r2SCAN+U+rVV10 gives Cl$_4$I$_2$Tl$_2$W (C2/m, #12) a net magnetic moment of 0.00 μB/atom.

DFT-r2SCAN gives O$_6$RuSrV (P3, #143) a net magnetic moment of 0.00 μB/atom.

DFT-r2SCAN gives Al$_2$Cr$_3$CuSe$_8$ (R3m, #160) a net magnetic moment of 0.00 μB/atom.

r2SCAN+U+rVV10 predicts that I$_{12}$Mg$_5$V (C2/m, #12) has a net magnetic moment of 0.00 μB/atom.

DFT-r2SCAN predicts that Mn2Pt9Ag (P4/mmm) has a net magnetic moment of 0.00 μB/atom.

r2SCAN+U gives FeLaO$_4$ (P$\bar{1}$, #2) a net magnetic moment of 0.00 μB/atom.

DFT-r2SCAN predicts that Ce$_2$NO (R$\bar{3}$m, #166) has a net magnetic moment of 0.00 μB/atom.

r2SCAN+rVV10 predicts that NaPa$_3$Rb$_3$Se$_8$ (R$\bar{3}$m, #166) has a net magnetic moment of 0.20 μB/atom.

DFT-r2SCAN predicts that NiRh$_2$V (R$\bar{3}$m, #166) has a net magnetic moment of 0.12 μB/atom.

DFT-r2SCAN predicts that FeSnY$_4$ (P$\bar{1}$, #2) has a net magnetic moment of 0.15 μB/atom.

DFT-r2SCAN predicts that V$_7$W (R$\bar{3}$m, #166) has a net magnetic moment of 0.00 μB/atom.

r2SCAN+rVV10 gives Ag$_3$Br$_7$Re (Cm, #8) a net magnetic moment of 0.00 μB/atom.

r2SCAN+rVV10 predicts that Ce$_2$InK$_3$S$_6$ (C2/m, #12) has a net magnetic moment of 0.00 μB/atom.

r2SCAN+U gives F$_5$MnRb$_3$ (I4/mcm, #140) a net magnetic moment of 0.00 μB/atom.

r2SCAN+U gives Cl$_2$NpO$_2$ (Pnma, #62) a net magnetic moment of 0.00 μB/atom.

r2SCAN+rVV10 predicts that Ba$_2$NiS$_5$Zr (Cmc2$_1$, #36) has a net magnetic moment of 0.00 μB/atom.

r2SCAN+rVV10 gives Ag$_2$Br$_8$CeSn (P2/m, #10) a net magnetic moment of 0.06 μB/atom.

DFT-r2SCAN predicts that Fe$_9$HfTi$_2$ (R$\bar{3}$m, #166) has a net magnetic moment of 1.47 μB/atom.

r2SCAN+U predicts that CrCuO$_6$Ta (P4$_2$nm, #102) has a net magnetic moment of 0.00 μB/atom.

r2SCAN+U gives AlO$_6$TiU (P$\bar{3}$1c, #163) a net magnetic moment of 0.00 μB/atom.

DFT-r2SCAN predicts that Y8PdGa2 (C2/m) has a net magnetic moment of 0.00 μB/atom.

DFT-r2SCAN gives YFeNi2 (R-3m) a net magnetic moment of 0.82 μB/atom.

DFT-r2SCAN gives Ge$_2$La$_6$Zn (Immm, #71) a net magnetic moment of 0.00 μB/atom.

r2SCAN+U gives NiO$_4$VZn (C222$_1$, #20) a net magnetic moment of 0.00 μB/atom.

r2SCAN+U gives Sr2AcUO6 (P21/c) a net magnetic moment of 0.10 μB/atom.

DFT-r2SCAN gives AlGeMn$_4$ (Pmc2$_1$, #26) a net magnetic moment of 0.00 μB/atom.

DFT-r2SCAN gives LaZr2Sn (Cmcm) a net magnetic moment of 0.13 μB/atom.

DFT-r2SCAN gives BaCe$_2$CuS$_5$ (I4/mcm, #140) a net magnetic moment of 0.11 μB/atom.

DFT-r2SCAN gives AgPd$_8$V$_2$ (C2/m, #12) a net magnetic moment of 0.33 μB/atom.

DFT-r2SCAN predicts that GaNi$_2$V (I4/mmm, #139) has a net magnetic moment of 0.00 μB/atom.

r2SCAN+rVV10 gives Br$_2$Cl$_6$Tl$_3$U (C2/m, #12) a net magnetic moment of 0.08 μB/atom.

DFT-r2SCAN predicts that CCsO$_5$Pu (P6$_3$/mmc, #194) has a net magnetic moment of 0.00 μB/atom.